the aqueous conversion of [Cu(C5H8NO2)(H2O)4]⁺ (octahedral, doublet, ligand bound by 1 amine N and 1 carboxyl O) to [Cu(C5H8NO2)(H2O)2]⁺ (square planar, doublet, ligand bound by 1 amine N and 1 carboxyl O) (balanced by liquid water; ligand, in any protonation state: L-prolinate) was studied in r²SCAN-D4/SMD//B3LYP-D4 with no outer waters (remark: not checked against measurements), where its standard Gibbs energy difference (products − reactants) at 25 °C equals 4.6 kJ mol⁻¹.
the aqueous conversion of [As(H2PO4)2(OH)] (trigonal pyramidal, singlet, ligand bound by 2 phosphoryl O, protonated at phosphoryl O ×4) to [As(H2PO4)2(OH)(H2O)] (seesaw, singlet, ligand bound by 2 phosphoryl O, protonated at phosphoryl O ×4) (balanced by liquid water; ligand, in any protonation state: phosphate) was studied in LC-ωPBE-D3(BJ)/SMD//B3LYP-D4 with no outer waters (remark: not checked against measurements), where its standard Gibbs energy difference (products − reactants) at 25 °C equals 23.5 kJ mol⁻¹.
Within PBE0-D3(BJ)/SMD//B3LYP-D4 with no outer waters, the aqueous conversion of [Au(SO4)(OH)(H2O)2] (square planar, singlet, ligand bound by 1 sulfuryl O) to [Au(SO4)(OH)(H2O)] (square planar, singlet, ligand bound by 2 sulfuryl O) (balanced by liquid water; ligand, in any protonation state: sulfate) (remark: not checked against measurements) is found to have a standard Gibbs energy difference (products − reactants) at 25 °C of 8.6 kJ mol⁻¹.
the aqueous conversion of [Fe(C2HO4)(H2O)4]⁺ (octahedral, quintet, ligand bound by 2 carboxyl O, protonated at carboxyl O) to [Fe(C2HO4)(H2O)5]⁺ (octahedral, quintet, ligand bound by 1 carboxyl O, protonated at carboxyl O) (balanced by liquid water; ligand, in any protonation state: oxalate) was studied in ωB97M-V/SMD//B3LYP-D4 with 12 explicit outer waters and a learned potential's vibrations (remark: not checked against measurements; unsure by about 10 kJ/mol), where its standard Gibbs energy difference (products − reactants) at 25 °C equals 6.0 kJ mol⁻¹.
the aqueous conversion of [BaBr(H2O)7]⁺ (distorted dodecahedral, singlet) to [BaBr(H2O)6]⁺ (pentagonal bipyramidal, singlet) (any H2O consumed or released counted as liquid water) was studied in ωB97M-V/SMD//B3LYP-D4 with no outer waters (remark: not checked against measurements), where its standard Gibbs energy difference (products − reactants) at 25 °C equals 6.8 kJ mol⁻¹.
the aqueous conversion of [Cu(C5H10NO2S)(H2O)2] (distorted tetrahedral, singlet, ligand bound by 1 amine N and 1 thioether S) to [Cu(C5H10NO2S)(H2O)] (tetrahedral, singlet, ligand bound by 1 amine N, 1 carboxyl O and 1 thioether S) (balanced by liquid water; ligand, in any protonation state: L-methioninate) was studied in r²SCAN-D4/SMD//B3LYP-D4 with no outer waters (remark: not checked against measurements), where its standard Gibbs energy difference (products − reactants) at 25 °C equals -4.3 kJ mol⁻¹.
Within ωB97M-V/SMD//B3LYP-D4 with no outer waters, the aqueous conversion of [CuF2(H2O)4]⁺ (octahedral, triplet) to [CuF2(H2O)3]⁺ (square pyramidal, singlet) (any H2O consumed or released counted as liquid water) (remark: not checked against measurements) is found to have a standard Gibbs energy difference (products − reactants) at 25 °C of 45.4 kJ mol⁻¹.
the aqueous conversion of [Ti(C2O4)2(OH)(H2O)]⁻ (octahedral, singlet, ligand bound by 4 carboxyl O) to [Ti(C2O4)2(OH)(H2O)2]⁻ (pentagonal bipyramidal, singlet, ligand bound by 4 carboxyl O) (balanced by liquid water; ligand, in any protonation state: oxalate) was studied in ωB97M-V/SMD//B3LYP-D4 with 12 explicit outer waters and a learned potential's vibrations (remark: not checked against measurements; unsure by about 10 kJ/mol), where its standard Gibbs energy difference (products − reactants) at 25 °C equals 10.0 kJ mol⁻¹.
the aqueous conversion of [LaF2(OH)(H2O)5] (distorted square antiprismatic, singlet) to [LaF2(OH)(H2O)3] (octahedral, singlet) (any H2O consumed or released counted as liquid water) was studied in LC-ωPBE-D3(BJ)/SMD//B3LYP-D4 with no outer waters (remark: not checked against measurements), where its standard Gibbs energy difference (products − reactants) at 25 °C equals -27.8 kJ mol⁻¹.
the aqueous conversion of [Y(SO4)(OH)(H2O)6] (dodecahedral, singlet, ligand bound by 1 sulfuryl O) to [Y(SO4)(OH)(H2O)4] (pentagonal bipyramidal, singlet, ligand bound by 2 sulfuryl O) (balanced by liquid water; ligand, in any protonation state: sulfate) was studied in PBE0-D3(BJ)/SMD//B3LYP-D4 with no outer waters (remark: not checked against measurements), where its standard Gibbs energy difference (products − reactants) at 25 °C equals -3.4 kJ mol⁻¹.
Within PBE0-D3(BJ)/SMD//B3LYP-D4 with no outer waters, the aqueous conversion of [ReO3(C3H3O4)(H2O)2] (distorted octahedral, singlet, ligand bound by 1 carboxyl O, protonated at carboxyl O) to [ReO3(C3H4O4)(OH)] (trigonal bipyramidal, singlet, ligand bound by 1 carboxyl O, protonated at carboxyl O ×2) (balanced by liquid water; ligand, in any protonation state: malonate) (remark: not checked against measurements) is found to have a standard Gibbs energy difference (products − reactants) at 25 °C of -10.9 kJ mol⁻¹.
the aqueous conversion of [NbO(C3H2O4)(C3H3O4)(H2O)2] (distorted pentagonal bipyramidal, singlet, ligand bound by 4 carboxyl O, protonated at carboxyl O) to [NbO(C3H3O4)(C3H4O4)(OH)2] (octahedral, singlet, ligand bound by 3 carboxyl O, protonated at carboxyl O ×3) (balanced by liquid water; ligand, in any protonation state: malonate) was studied in PBE0-D3(BJ)/SMD//B3LYP-D4 with no outer waters (remark: not checked against measurements), where its standard Gibbs energy difference (products − reactants) at 25 °C equals 0.4 kJ mol⁻¹.
Within ωB97M-V/SMD//B3LYP-D4 with no outer waters, the aqueous conversion of [MoOF(OH)3(H2O)]⁻ (distorted octahedral, doublet) to [MoOF(OH)3]⁻ (square pyramidal, doublet) (any H2O consumed or released counted as liquid water) (remark: not checked against measurements) is found to have a standard Gibbs energy difference (products − reactants) at 25 °C of -15.4 kJ mol⁻¹.
Within ωB97M-V/SMD//B3LYP-D4 with no outer waters, the aqueous conversion of [Cd(C2H3O2)2(H2O)3] (distorted octahedral, singlet, ligand bound by 3 carboxyl O) to [Cd(C2H3O2)2(H2O)2] (octahedral, singlet, ligand bound by 4 carboxyl O) (balanced by liquid water; ligand, in any protonation state: acetate) (remark: not checked against measurements) is found to have a standard Gibbs energy difference (products − reactants) at 25 °C of -4.0 kJ mol⁻¹.
the aqueous conversion of [Hg(CH2N5)2(H2O)2] (distorted seesaw, singlet, ligand bound by 2 ring N) to [Hg(CH2N5)2] (linear, singlet, ligand bound by 2 ring N) (balanced by liquid water; ligand, in any protonation state: 5-aminotetrazolate) was studied in LC-ωPBE-D3(BJ)/SMD//B3LYP-D4 with no outer waters (remark: not checked against measurements), where its standard Gibbs energy difference (products − reactants) at 25 °C equals -13.9 kJ mol⁻¹.
Within r²SCAN-D4/SMD//B3LYP-D4 with no outer waters, the aqueous conversion of [Ce(H2PO4)2(H2O)6]⁺ (square antiprismatic, doublet, ligand bound by 2 phosphoryl O, protonated at phosphoryl O ×4) to [Ce(H2PO4)2(H2O)5]⁺ (capped trigonal prismatic, doublet, ligand bound by 2 phosphoryl O, protonated at phosphoryl O ×4) (balanced by liquid water; ligand, in any protonation state: phosphate) (remark: not checked against measurements; Ce's f orbital was held fixed, which can move it by several kJ/mol) is found to have a standard Gibbs energy difference (products − reactants) at 25 °C of 10.6 kJ mol⁻¹.
Within LC-ωPBE-D3(BJ)/SMD//B3LYP-D4 with no outer waters, the aqueous conversion of [BaCl(H2O)7]⁺ (distorted dodecahedral, singlet) to [BaCl(H2O)6]⁺ (pentagonal bipyramidal, singlet) (any H2O consumed or released counted as liquid water) (remark: not checked against measurements) is found to have a standard Gibbs energy difference (products − reactants) at 25 °C of 2.9 kJ mol⁻¹.
Within LC-ωPBE-D3(BJ)/SMD//B3LYP-D4 with no outer waters, the aqueous conversion of [Co(SO4)(OH)(H2O)4] (octahedral, singlet, ligand bound by 1 sulfuryl O) to [Co(SO4)(OH)(H2O)3] (octahedral, quintet, ligand bound by 2 sulfuryl O) (balanced by liquid water; ligand, in any protonation state: sulfate) (remark: not checked against measurements) is found to have a standard Gibbs energy difference (products − reactants) at 25 °C of 8.3 kJ mol⁻¹.
the aqueous conversion of [CeF2(OH)(H2O)5]⁺ (dodecahedral, singlet) to [CeF2(OH)(H2O)4]⁺ (capped trigonal prismatic, singlet) (balanced by liquid water) was studied in ωB97M-V/SMD//B3LYP-D4 with no outer waters (remark: not checked against measurements), where its standard Gibbs energy difference (products − reactants) at 25 °C equals -0.5 kJ mol⁻¹.
Within PBE0-D3(BJ)/SMD//B3LYP-D4 with no outer waters, the aqueous conversion of [Ca(C3H3O4)(H2O)6]⁺ (dodecahedral, singlet, ligand bound by 2 carboxyl O, protonated at carboxyl O) to [Ca(C3H3O4)(H2O)7]⁺ (dodecahedral, singlet, ligand bound by 1 carboxyl O, protonated at carboxyl O) (balanced by liquid water; ligand, in any protonation state: malonate) (remark: not checked against measurements) is found to have a standard Gibbs energy difference (products − reactants) at 25 °C of 30.0 kJ mol⁻¹.
the aqueous conversion of [Zr(C4H2O4)(OH)2(H2O)2] (distorted octahedral, singlet, ligand bound by 2 carboxyl O) to [Zr(C4H2O4)(OH)2(H2O)3] (capped trigonal prismatic, singlet, ligand bound by 2 carboxyl O) (balanced by liquid water; ligand, in any protonation state: maleate) was studied in LC-ωPBE-D3(BJ)/SMD//B3LYP-D4 with no outer waters (remark: not checked against measurements), where its standard Gibbs energy difference (products − reactants) at 25 °C equals 23.9 kJ mol⁻¹.
the aqueous conversion of [Co(C6H8N3O2)(H2O)3]⁺ (octahedral, quartet, ligand bound by 1 amine N, 1 carboxyl O and 1 ring N, protonated at ring N) to [Co(C6H8N3O2)(H2O)2]⁺ (square pyramidal, quartet, ligand bound by 1 amine N, 1 carboxyl O and 1 ring N, protonated at ring N) (balanced by liquid water; ligand, in any protonation state: L-histidinate) was studied in r²SCAN-D4/SMD//B3LYP-D4 with no outer waters (remark: not checked against measurements), where its standard Gibbs energy difference (products − reactants) at 25 °C equals 14.3 kJ mol⁻¹.
Within LC-ωPBE-D3(BJ)/SMD//B3LYP-D4 with no outer waters, the aqueous conversion of [Mg(C5H7O2)(OH)(H2O)3] (octahedral, singlet, ligand bound by 2 carbonyl O) to [Mg(C5H7O2)(OH)(H2O)] (tetrahedral, singlet, ligand bound by 2 carbonyl O) (balanced by liquid water; ligand, in any protonation state: acetylacetonate) (remark: not checked against measurements) is found to have a standard Gibbs energy difference (products − reactants) at 25 °C of 6.9 kJ mol⁻¹.
Within LC-ωPBE-D3(BJ)/SMD//B3LYP-D4 with no outer waters, the aqueous conversion of [WOF(OH)3]⁻ (distorted trigonal bipyramidal, doublet) to [WOF(OH)3(H2O)]⁻ (octahedral, doublet) (any H2O consumed or released counted as liquid water) (remark: not checked against measurements) is found to have a standard Gibbs energy difference (products − reactants) at 25 °C of 10.2 kJ mol⁻¹.
the aqueous conversion of [Ce(C4H5O6)(H2O)6]²⁺ (square antiprismatic, doublet, ligand bound by 1 alcohol OH and 1 carboxyl O, protonated at alcohol O, carboxyl O and coordinated alcohol O) to [Ce(C4H5O6)(H2O)8]²⁺ (tricapped trigonal prismatic, doublet, ligand bound by 1 carboxyl O, protonated at alcohol O ×2 and carboxyl O) (balanced by liquid water; ligand, in any protonation state: L-tartrate) was studied in PBE0-D3(BJ)/SMD//B3LYP-D4 with no outer waters (remark: not checked against measurements), where its standard Gibbs energy difference (products − reactants) at 25 °C equals 14.2 kJ mol⁻¹.
the aqueous conversion of [WF2(OH)4]²⁻ (octahedral, triplet) to [WO2F2]²⁻ (square planar, singlet) (balanced by liquid water) was studied in ωB97M-V/SMD//B3LYP-D4 with no outer waters (remark: not checked against measurements), where its standard Gibbs energy difference (products − reactants) at 25 °C equals 23.0 kJ mol⁻¹.
the aqueous conversion of [Ca(C2HO4)(H2O)6]⁺ (dodecahedral, singlet, ligand bound by 2 carboxyl O, protonated at carboxyl O) to [Ca(C2HO4)(H2O)7]⁺ (dodecahedral, singlet, ligand bound by 1 carboxyl O, protonated at carboxyl O) (balanced by liquid water; ligand, in any protonation state: oxalate) was studied in r²SCAN-D4/SMD//B3LYP-D4 with no outer waters (remark: not checked against measurements), where its standard Gibbs energy difference (products − reactants) at 25 °C equals 8.9 kJ mol⁻¹.
Within ωB97M-V/SMD//B3LYP-D4 with no outer waters, the aqueous conversion of [WCl(OH)3(H2O)2] (distorted octahedral, triplet) to [WCl(OH)3(H2O)] (trigonal bipyramidal, triplet) (balanced by liquid water) (remark: not checked against measurements) is found to have a standard Gibbs energy difference (products − reactants) at 25 °C of 12.8 kJ mol⁻¹.
Within LC-ωPBE-D3(BJ)/SMD//B3LYP-D4 with no outer waters, the aqueous conversion of [Ca(C2H5O7P2)(H2O)6]⁻ (distorted capped trigonal prismatic, singlet, ligand bound by 1 phosphoryl O, protonated at alcohol O and phosphoryl O) to [Ca(C2H5O7P2)(H2O)4]⁻ (octahedral, singlet, ligand bound by 2 phosphoryl O, protonated at alcohol O and phosphoryl O) (balanced by liquid water; ligand, in any protonation state: 1-hydroxyethane-1,1-diphosphonate) (remark: not checked against measurements) is found to have a standard Gibbs energy difference (products − reactants) at 25 °C of -30.7 kJ mol⁻¹.